A free-standing 2D crystal of gallium selenide (GaSe) (2L, parallel, top-layer Se over bottom-layer Ga) was studied in hybrid DFT (HSE06), where its CBM depth below vacuum equals 3.45 eV.
A free-standing 2D crystal of Ga2TeSe (2L, parallel, top-layer Te over bottom-layer Se) was studied in DFT (LDA) (remark: doubtful), where its CBM depth below vacuum equals 4.77 eV.